First-principles data

formula  symmetry  system  method  result
Si  No. 227  ordered alloy with Ge on 1 of 8 Si sites, neutral Si7Ge cell of symmetry P-43m  r²SCAN  mean lattice constant a (of the host's cell) 5.465 Å; volume change per Ge atom (from the pure host) 2.3 Å³
AlN  No. 186  ordered alloy with Y on 1 of 8 Al sites, wurtzite structure, neutral Al7YN8 cell of symmetry P3m1  r²SCAN  mean lattice constant a (of the host's cell) 3.199 Å; mean lattice constant c (of the host's cell) 5.073 Å; volume change per Y atom (from the pure host) 13.7 Å³
GaN  No. 186  ordered alloy with Al on 1 of 6 Ga sites, wurtzite structure, neutral Ga5AlN6 cell of symmetry P31m  GGA-PBEsol  mean lattice constant a (of the host's cell) 3.172 Å; mean lattice constant c (of the host's cell) 5.161 Å
InP  F-43m  ordered alloy with Ga on 1 of 8 In sites, neutral In7GaP8 cell of symmetry F-43m  GGA-PBEsol  mean lattice constant a (of the host's cell) 5.825 Å
C  Fd-3m  ordered alloy with Sn on 1 of 16 C sites, neutral C15Sn cell of symmetry F-43m  GGA-PBEsol  mean lattice constant a (of the host's cell) 3.802 Å
GaAs  No. 216  ordered alloy with C on 1 of 8 As sites, neutral Ga8As7C cell of symmetry F-43m  RPBE  mean lattice constant a (of the host's cell) 5.656 Å